We ran PBE0-D3(BJ)//ωB97X-D3(BJ) on cleavage of the Hf(CF₃)Cl₂–Cl bond in gas-phase Hf(CF₃)Cl₃ (remark: not checked against measurements) and found that its 0 K bond dissociation energy is 5.36 eV.
When Ba₂BiSb₂ in Immm, #71 (r²SCAN geometry, a < b < c setting) is calculated with HSE06 + Boltzmann transport with a constant mean free path (remark: not checked against measurements; without dispersion, so weakly bound layers or chains may lie too far apart), the transverse ordinary magnetoresistance Δρ/ρ_0 (three-axis mean, B × mean free path = 100 T·nm) is 2.4 %, the transverse ordinary magnetoresistance Δρ/ρ_0 (three-axis mean, B × mean free path = 1000 T·nm) is 58 %, the longitudinal Lorentz-force magnetoresistance Δρ/ρ_0 (three-axis mean, B × mean free path = 100 T nm) is 1.4 % and the longitudinal Lorentz-force magnetoresistance Δρ/ρ_0 (three-axis mean, B × mean free path = 1000 T nm) is 46 %.
When the band of the bend of OH bonded to Si (mixed with the motion of the slab's own bonds; the lower in wavenumber of 2 such; one mode per cell) at the reacting site before the step O-H* + O-MoCl4* → (O)2MoCl3* + HCl (earlier: MoCl5 binds at O-H and loses Cl as HCl) on amorphous SiO2 with 4.1 OH per nm² (1.5 nm² cell) is calculated with rev-vdW-DF2 (remark: not checked against measurements; one small patch, and a learned potential made the glass; less sure, as it couples to atoms that were held), the IR band intensity per simulation cell (electric field along the surface normal) is 28 km/mol.
We ran PBEsol on HSE06 geometries on the v_Ga–Fe_Ga center in hexagonal gallium nitride (charge -3, spin 5/2, about C1 symmetry, nucleus: Fe with 4 N at 1.83 to 2.03 Å, part of the defect and with the most spin) (remark: transition-metal guests' couplings missed their lab check; the orbital term is left out, and may be large) and found that its A_iso(⁵⁷Fe) is -8.70 MHz and its anisotropic ⁵⁷Fe hyperfine coupling constant b (A∥ = a + 2b) is 0.60 MHz.